Computed values

When KCNTe (space group Pbcm) is calculated with vdW-DF, the formation energy is -0.4 eV/atom. We ran GGA-PBE on Pr2Mn9B2C4 (space group P6/mmm) and found that its formation energy is 0.0 eV/atom.